## Ba5BiI5 (C2/m)
hybrid DFT (HSE06) results
calculated band gap E_g: 0.00 eV

## MoSn2La12KO24 (R-3, #148)
hybrid DFT (HSE06) results
calculated band gap E_g: 2.50 eV